Simulation summary

* the reaction cyclo[C(C(CH)(CH3))CHCHC(CH3)CHCH]* + O* → cyclo[C(C(C)(CH3))CHCHC(CH3)CHCH]* + OH* on Ru(0001): harmonic transition-state theory on optB88-vdW//rev-vdW-DF2 (remark: the same calculation in rev-vdW-DF2 missed its lab check on barriers) log10 of the forward rate constant in site⁻¹ s⁻¹ at 200 °C and unit coverages -1.9, log10 of the forward rate constant in site⁻¹ s⁻¹ at 300 °C and unit coverages 0.8, log10 of the forward rate constant in site⁻¹ s⁻¹ at 400 °C and unit coverages 2.7, log10 of the reverse rate constant in s⁻¹ at 300 °C, per site at unit coverages 4.7
* α-AlF3(11-20), reaction Al* + 3 F* + Al(CH3)3(g) → Al vacancy + AlF2(CH3)(g) + AlF(CH3)2(g) at a top Al atom (originally bonded to 5 F), 1.39 nm² cell: ωB97M-V//r2SCAN+rVV10 (remark: r2SCAN+rVV10 missed its lab check on which materials etch) energy of the overall reaction per atom removed 3.63 eV
* non-crystalline SiO2 with 4.1 OH nm⁻², on which O-H* + MoOCl4 → O-MoOCl3* + HCl has taken place, reaction MoOCl3* + H2 → MoHOCl2* + HCl, 1.45 nm² of surface per supercell: r2SCAN+rVV10 (remark: one patch of a glass that a learned potential made; the slab has a lower form) transition-state Bader charge of the reacting Mo atom 2.57 e, transition-state Bader charge of the reacting Cl atom -0.49 e
* adsorbed WCl6 on clean anatase-TiO2(101), molecular adsorption, coverage 0.86 nm⁻²: r2SCAN+rVV10 (remark: at best metastable, as a reacted form is lower in r2SCAN+rVV10) surface deformation energy 0.04 eV, E(adsorbate in adsorbed geometry) − E(relaxed free adsorbate) 0.04 eV, interaction energy of the strained adsorbate and surface in the distortion/interaction analysis -0.87 eV, nonlocal correlation contribution to the adsorption energy (dispersion) -0.47 eV
* Si(111), with one H on each top Si atom, ordered monolayer of the alkyne C6H10 (Si-H* + R-C≡CH → Si-CH=CHR*, R = butyl), 3.91 molecules per nm², 2 per cell: rev-vdW-DF2 (remark: not checked against measurements) energy of reaction per attached molecule starting from the unfunctionalised substrate and the gas (negative if downhill) -2.32 eV, energy change per unit area on reaction of the gas with the uncoated surface (negative if energy is released) -9.1 eV/nm²
* 4H-silicon carbide, Cl at an interstitial site, at the global minimum of its migration energy profile: HSE06 (remark: not checked against measurements) relaxation volume in charge state +1 with the Fermi level at the valence band maximum 16.4 Å^3, relaxation volume at charge +1, Fermi level at the bottom of the conduction band 16.8 Å^3
* freestanding HfO2 membrane with (001) faces and 6 cation layers, derived from the polar oIII polymorph (Pca2_1), bulk P ∥ c, 1×2 cell, 3 × [F⁻(ads) on the +P face, substitutional F_O on the −P face] per 52 Å² cell: one-shot HSE06 on r2SCAN+rVV10 orbitals and geometries (remark: not checked against measurements) relative energy of the parent bulk polymorph, referenced to bulk monoclinic P21/c 71.9 meV per cation
* hafnon (hafnium orthosilicate), N-on-O substitution paired with H at an interstitial site, charge -1, spin 1/2, about C1 symmetry, nucleus: H with 1 N at 1.03 Å and 1 Hf at 2.39 Å, part of the defect, 2.98 Å from the atom with the most spin: PBEsol on HSE06 geometries (remark: this charge is never the stable one; not a gapped ground state in this method) isotropic ¹H HFCC a_iso 4.50 MHz, electron–nuclear dipolar coupling A_dip of ¹H (A∥ = A_iso + 2A_dip) 2.00 MHz, net spin within the atom's Voronoi cell 0.011 electrons
* the gas-phase dissociation NbH5⁺ (rearranged) → NbH4⁺ (rearranged) + H: ωB97M-V//ωB97X-D3(BJ) (remark: not checked against measurements) fragmentation energy at 0 K 2.31 eV
* an extra Co atom in porous organosilicate glass (SiCOH) with two methyl groups to three Si, charge +2, Fermi level at mid-gap, mean over cells' lowest sites: HSE06 on r2SCAN geometries (remark: not checked against measurements; the glass is a bond-switching model) formation energy with μ_Co set to the energy of an isolated Co atom -0.30 eV
* N-for-O substitution with extra F near the interface of a-SiO2 capping a-InGaZnO4 (model 2), 3.5 Å from interface 1 on the amorphous InGaZnO4 side: HISS (remark: one site in one model; a metastable level in HSE06; includes a wider rearrangement of the stack; an unsure charge correction; the same calculation in HSE06 missed its lab check) (+2/+1) charge transition level above the a-InGaZnO4 VBM 2.31 eV
* organosilicate glass (SiCOH) with CH3/Si = 1 (Si22C22O33H66 model), one CH4 molecule, at one supercell's bottleneck, with a closest H–H contact of 2.06 Å and its centre 1.88 Å from the nearest atom of the empty host: rev-vdW-DF2 on r2SCAN+rVV10 geometries (remark: not checked against measurements; the glass is a bond-switching model; what the saddle joins is unconfirmed; the top is approximate, as no saddle converged) permeation activation energy E_P (maximum along the most favorable pathway through the glass, measured from the free gas) 0.36 eV, activation energy for diffusion, from the most stable site to the top of the easiest path through the glass 0.61 eV
* bare copper(111), tetrakis(ethylmethylamido)hafnium adsorbed on a full inhibitor layer of pyridine (bound by pyridine → C5H4N* + ½ H2; 4.7 per nm²), 1.48 nm² of surface per supercell: r2SCAN+rVV10 min. d(H···H) between adsorbate and inhibitor 2.25 angstrom, precursor Hf height above the top non-hydrogen atom of the undisturbed layer 4.5 angstrom, net charge of the adsorbed molecule by Bader charge analysis 0.00 e
* D022 Al3Ti (I4/mmm), r2SCAN structure: PBEsol + Boltzmann transport with a constant mean free path (remark: not checked against measurements) transverse orbital magnetoresistance ratio averaged over three axes for field times mean free path of 100 T nm 0.55 %, transverse orbital magnetoresistance ratio averaged over three axes for field times mean free path of 1000 T nm 22 %, longitudinal orbital magnetoresistance Δρ/ρ at Bℓ = 100 T nm, averaged over three axes 0.23 %, longitudinal orbital magnetoresistance Δρ/ρ at Bℓ = 1000 T nm, averaged over three axes 8.6 %
* AlSb (F-43m), Sn on Sb's site, charge -1, no free-carrier scattering, 1e20 defects/cm³: PBEsol (partly with r2SCAN force constants) + T-matrix and Boltzmann transport (remark: the same calculation in r2SCAN missed its lab check on dopants that give free carriers; the defect's scattering is probably a little low; the change in the bonds probably reaches beyond the atoms calculated) κ_ph at T = 200 K 57.3 W/(m·K), κ_ph at T = 400 K 25.8 W/(m·K), κ_ph at T = 600 K 15.9 W/(m·K)
* low-density a-InGaZnO4 model with ρ = 5.53 g·cm⁻³, O atom (bonded to 1 In, 1 Ga and 1 Zn; 3.22 Å from the defect) at an O vacancy holding one H (charge -1; as H on metal; the missing O was bonded to 1 In, 1 Ga and 1 Zn; nearest metals Zn at 1.8 Å, In at 2.4 Å, Ga at 2.8 Å, In at 2.9 Å and Zn at 3.0 Å): HSE06 on r2SCAN geometries (remark: such values missed their lab check; a learned potential made the glass; metals trap two of the electrons, and in HSE06 such forms are almost never as stable as charge +1; includes a lasting rearrangement of the glass) C_Q(¹⁷O) 6.23 MHz
* amorphous In-Ga-Zn oxide (In:Ga:Zn = 4:2:3), O atom (neighbours Ga at 1.81 Å (which has 4 O), Ga at 1.87 Å (4 O), Ga at 1.91 Å (4 O); 2.42 Å from the defect) at an O vacancy (charge +2; the missing O was bonded to 2 In and 2 Ga; nearest metals Ga at 2.3 Å, In at 2.3 Å, Ga at 2.6 Å, In at 2.6 Å and In at 3.4 Å): LAK with a full core hole on r2SCAN geometries (remark: such values missed their lab check; a learned potential made the glass) O K-edge absorption onset shift relative to the same atom without the defect 0.29 eV, O K-edge absorption centroid shift relative to the same atom without the defect -0.11 eV
* otherwise passivated Si(001)-(2×1):H surface, reaction F* + H* → HF(g) (recombinative desorption) at the two atoms of one dimer (Si-F and Ge-H), simulation box cross-sectional area: 2.36 nm2: HSE06-D3(BJ)//r2SCAN+rVV10 (remark: not checked against measurements) reaction energy ΔE with the products at infinite separation 2.70 eV, reaction energy (to the adsorbed products, before desorption) 2.44 eV, desorption energy of the gaseous byproduct 0.26 eV
* spinel copper cobalt sulfide, crystal structure from r2SCAN: PBEsol resistivity–mean free path product, constant-λ approximation 21.0 ×10⁻¹⁶ Ω m²
* the transition state of the gas-phase reaction Hf(CH3)2Cp2 + Si(OH)(OSiH3)3 → Hf(OSi(OSiH3)3)(CH3)2Cp + CpH, singlet path; second reactant: a molecular model of a lone silanol; surface modeled: silica: ωB97X-D3(BJ) breaking Hf–C bond length 2.63 angstrom, order of the breaking hafnium-carbon bond from Mayer analysis 0.66, breaking H–O bond length 1.24 angstrom, order of the breaking hydrogen-oxygen bond from Mayer analysis 0.33, r(Hf–O) for the bond being formed 2.14 angstrom, Mayer's bond order for the nascent hafnium-oxygen bond 0.50
* all-amorphous HfO2-on-In3GaZn2O8 stack, mean line of the regular Hf atoms inside the amorphous HfO2 in a stack: r2SCAN ΔSCF on HSE06 geometries (remark: one small model of the interface) Hf 4f BE shift with respect to HfF4 vapour (energy zero: a-In3GaZn2O8 valence band maximum for the solid, vacuum level for the vapour) -10.42 eV
* hydrogenated a-C containing 36 atom % H (C96H54 supercell), one Kr atom: transition-state theory on rev-vdW-DF2 on r2SCAN+rVV10 geometries (remark: not checked against measurements; the glass is a bond-switching model; uncertain by an order of magnitude or more; a real film may be far more permeable) lg P at 25 °C (permeability P in mol/(m·s·Pa), dilute permeant, median over 5 cells) -64.0, lg P at 200 °C (permeability P in mol/(m·s·Pa), dilute permeant, median over 5 cells) -45.6, lg P at 400 °C (permeability P in mol/(m·s·Pa), dilute permeant, median over 5 cells) -36.3
* testibiopalladite (PdSbTe), crystal structure from r2SCAN: PBEsol average carrier speed at the Fermi level 5.64 ×10⁵ m/s
* B2 ruthenium aluminide (Pm-3m), Pt-on-Ru substitution: PBEsol (remark: not checked against measurements) principal value of the isotropic elastic dipole tensor, P (positive = expansive) 1.3 eV
* Al2O3 (amorphous, 7.2 surface OH per nm²), C atom (bonded to O and Ru; one of 2 alike) of intact adsorbed RuCpEt(CO)2, adsorbed at a surface density of 0.90 × 10¹⁴ per cm²: r2SCAN on r2SCAN+rVV10 geometries (remark: one small patch, and a learned potential made the glass; the surface is metastable, as it has a lower form) Bader effective charge of carbon in the ground state 0.97 e, C Bader charge (core-hole state, incl. hole charge) 0.42 e, ΔN_Bader of the adsorbate (core-hole state minus ground state, overestimates charge transfer) 0.07, highest minus lowest initial-state C 1s core-level shift (CLS) among like atoms 0.33 eV
* aqueous conversion of [MoO2F3(H2O)]⁻ (distorted octahedral, singlet) to [MoO2F3]⁻ (trigonal bipyramidal, singlet), mass-balanced with liquid-phase water: PBE0-D3(BJ)/SMD//B3LYP-D4 with no outer waters (remark: not checked against measurements) standard-state Gibbs free energy change (25 °C) -10.8 kJ mol⁻¹
* lanthanum-doped wurtzite Al0.67Sc0.33N (8.33% of cation sites), no applied stress, one SQS realization with cell contents Al28Sc16La4N48: HSE06 (remark: the same calculation in r2SCAN+rVV10 missed its lab check) k_t^2 17.1 %
* Si(CH3)3(OC(CH3)(CHC(CH3)(O))) adsorbate on the (111) surface of iridium: detailed balance with unit sticking on rev-vdW-DF2 (remark: this method missed its lab check on binding energies) log10 of the desorption rate constant in s⁻¹ at 200 °C -2.0, log10 of the desorption rate constant in s⁻¹ at 300 °C 2.0, log10 of the desorption rate constant in s⁻¹ at 400 °C 4.8
* gas-phase dissociation ZnEt(OEt)⁺ → Zn(OEt)⁺ + C2H5: ωB97M-V//ωB97X-D3(BJ) (remark: not checked against measurements) fragmentation energy at 0 K 2.33 eV
* I transfer from adsorbed cyclo[CH(SiI3)CHCHCHCH] to the Si-terminated PtSi(011) surface (indexed with b < a < c) to form adsorbed cyclo[CH(SiI2)CHCHCHCH]: harmonic transition-state theory on r2SCAN+rVV10//rev-vdW-DF2 (remark: the same calculation in rev-vdW-DF2 missed its lab check on barriers) log10(k_f/s⁻¹) at 200 °C 5.9, log10(k_f/s⁻¹) at 300 °C 7.1, log10(k_f/s⁻¹) at 400 °C 8.0, log10 of the reverse rate constant in s⁻¹ at 300 °C, per site at unit coverages -4.7, log10 of the reactive sticking coefficient at 300 °C 0.0
* rock salt AlN with Y on 41.7% of the cation sites, stress-free, one quasi-random Al28Y20N48 cell: HSE06 on r2SCAN+rVV10 geometries (remark: the same calculation in r2SCAN+rVV10 missed its lab check) energy above the wurtzite phase 231.7 meV per formula unit
* the gas-phase dissociative ionization e⁻ + AlMe3(OH2) → AlMe3⁺ + H2O + 2 e⁻: CCSD(T)//ωB97X-D3(BJ) (remark: not checked against measurements) thermodynamic threshold energy at 0 K 9.64 eV